Computed values

Compound; Symmetry; Case; Method; Remark; Result
Hf0.5Zr0.5O2 in the tetragonal P42/nmc structure with Tb replacing 6.25% of the cations, charge-balanced by vacancies on 1.56% of the O sites; -; fully relaxed Hf15Zr15Tb2O63 supercell, one special quasi-random structure; LDA; not checked against measurements; mean optical permittivity 5.35
hydroxyl-covered m-HfO2(-111) with terminal OH at 2.3/nm², bridging OH at 2.3/nm² and H2O at 2.3/nm²; -; Mo atom (bonded to 6 F, and to 2 O of the surface) of intact adsorbed MoF6, surface coverage 0.76 nm⁻²; PBEsol ΔSCF on r2SCAN+rVV10 geometries; "not checked against measurements; a bond of the surface opens; less sure, as electrons probably drifted into a level that the hole pulls down; less sure for a transition metal in a compound"; core-level Mo 3d5/2 binding-energy shift (relative to Mo bonded to 6 F in gaseous MoF6) -4.16 eV
adsorbate-free Al(111); -; "band of the antisymmetric deformation of CH3 bonded to Si (mixed with the antisymmetric deformation of CH3 bonded to Al; 4 modes per cell) at the reacting site after the step SiMe3* → SiMe2* + Me* (earlier: SiMe3(NMe2) dissociates at its bond to NMe2), A_cell = 1.1 nm²"; PBEsol; "such values missed their lab check in r2SCAN+rVV10; the product may have lower forms"; harmonic wavenumber (intensity-weighted mean) 1367 cm-1
elemental ruthenium (Ru); P63/mmc; ordered substitutional alloy with Ir occupying 1/16 of the Ru sites, neutral Ru15Ir supercell, space group P-6m2, uniaxial tension along [0001], all other stress components relaxed; r2SCAN; -; "distance between the Ru-Ru neighbours that the load stretches most (at 0% tensile strain) 2.651 Å; distance between the Ru-Ru neighbours that the load stretches most (at 1% tensile strain) 2.667 Å; distance between the Ru-Ru neighbours that the load stretches most (at 2.5% tensile strain) 2.692 Å; distance between the Ru-Ru neighbours that the load stretches most (at 5% tensile strain) 2.736 Å; distance between the Ru-Ru neighbours that the load stretches most (at 7.5% tensile strain) 2.782 Å; distance between the Ru-Ru neighbours that the load stretches most (at 8.8% tensile strain) 2.812 Å"
TiB2; P6/mmm; interstitial Cr; RPBE on r2SCAN geometries; "not checked against measurements; may not be converged with the cell's size"; solution energy (against bulk Cr) 9.17 eV
a-InZnO (In:Zn = 5:1); -; "O atom (bonded to 1 In and 3 Zn; to 2 In and 2 Zn without the defect; 2.79 Å from the defect) at an O vacancy holding two H (charge 0; as two H on metals; the missing O was bonded to 3 In; nearest metals In at 2.0 Å, In at 2.1 Å, In at 2.2 Å, In at 3.3 Å and Zn at 3.3 Å)"; r2SCAN; "not checked against measurements; a learned potential made the glass; with the core hole its sign may differ"; "initial-state O 1s binding-energy shift (relative to its element's mean in the defect-free film) -0.12 eV; initial-state O 1s binding-energy shift (relative to the same atom without the defect) 0.13 eV"
a-GaZnO (Ga:Zn = 1:5); -; "Zn atom (bonded to 4 O; 3.44 Å from the defect) at an O vacancy holding two H (charge +2; as one H on metal and a hydroxyl; the missing O was bonded to 1 Ga and 3 Zn; nearest metals Ga at 1.7 Å, Zn at 2.1 Å, Zn at 2.1 Å, Zn at 2.3 Å and Zn at 3.4 Å)"; HSE06 on r2SCAN geometries; "such values missed their lab check; a learned potential made the glass; the sign means little, as η is near 1"; quadrupole coupling C_Q of ⁶⁷Zn -14.9 MHz
product complex of the gas-phase ligand exchange SiH2I2 + Al(N(CH3)2)3 → SiHI2N(CH3)2 + AlH(N(CH3)2)2; -; spin-zero state; ωB97X-D3(BJ); -; "Si-H distance (bond that the reaction breaks) 3.63 Å; Si-H Mayer bond order (bond that the reaction breaks) 0.00; Al-N distance (bond that the reaction breaks) 1.98 Å; Al-N Mayer bond order (bond that the reaction breaks) 0.59; Si-N distance (bond that the reaction forms) 1.84 Å; Si-N Mayer bond order (bond that the reaction forms) 0.86"
beta-Si3N4; P63/m; B on Si's site next to C on N's site, on the N site with 3 Si neighbours at a mean 1.73 Å, net spin 0 μB at charge +2 and 1 μB at charge +1; HSE06; -; "mass-weighted displacement ΔQ between the charge states (+2/+1) 3.79 amu^½ Å; largest displacement of an atom between the charge states (+2/+1) 0.56 Å"
SiH2Cl2 on Ge(111) terminated by one Cl atom per surface Ge atom; -; coverage 0.80 × 10¹⁴ cm⁻², molecular state; rev-vdW-DF2//r2SCAN+rVV10; not checked against measurements; adsorption energy (negative if bound) -0.23 eV
Ir in place of one Si atom 1.4 Å below the Si-terminated MnP-type RhSi(011) surface; -; axes b < a < c; r2SCAN+rVV10 on rescaled rev-vdW-DF2 geometries; the same calculation in rev-vdW-DF2 missed its lab check on pure metals; "substitution energy (Ir taken from solid Ir, Si returned to solid Si) 3.34 eV; segregation energy (from the like site 4.2 Å deep, negative if this site is favored) -0.62 eV"
baddeleyite (zirconium(IV) oxide); -; Al_Zr–F_O center, charge +1, spin 1/2, on the O site with 3 Zr at a mean 2.09 Å, about C1 symmetry, nucleus: Zr with 7 O at 2.03 to 2.32 Å, 2.13 Å from the atom with the most spin; PBEsol on HSE06 geometries; a lower, rearranged state exists; "quadrupole coupling eQVzz/h of ⁹¹Zr -28.7 MHz; net spin on the atom (in its Voronoi cell) -0.012 electrons"
the gas-phase dissociative ionization e⁻ + TaCl4(NMe2) → TaCl4 + NMe2⁺ (rearranged) + 2 e⁻; -; -; ωB97M-V//ωB97X-D3(BJ); not checked against measurements; thermochemical threshold energy at 0 K 8.90 eV
zinc-blende ZnS; -; Bi_Zn defect, Δμi = 0 for all elements, relative to the elemental phases; rev-vdW-DF2 with HSE06 band edges; not checked against measurements; "formation energy with Fermi level in mid gap 2.68 eV; most stable charge with Fermi level in mid gap 1 e"
bare W(110); -; N atom (bonded to N and O, and to 2 W of the surface) of intact adsorbed N2O, coverage 0.88 per nm²; r2SCAN+rVV10; at best metastable, as a reacted form is lower; "bond length N-N 1.39 Å; bond length N-O 1.44 Å; shortest bond length N-W (to the surface) 2.11 Å; longest bond length N-W (to the surface) 2.17 Å; height above the adsorbate-free surface's top heavy atom 1.5 Å"
ordered Sc0.125Al0.875N; Cm; Pt_Sc defect, alloy with ordered site occupancies; r2SCAN; the spin is unsure; "unpaired electrons (charge -3) 0.0; local moment on the Pt atom (charge +2, in its PAW sphere) 0.41 μB; local moment on the Pt atom (charge +1, in its PAW sphere) 0.85 μB; local moment on the Pt atom (charge 0, in its PAW sphere) 1.37 μB; local moment on the Pt atom (charge -1, in its PAW sphere) 0.93 μB; local moment on the Pt atom (charge -2, in its PAW sphere) 0.48 μB"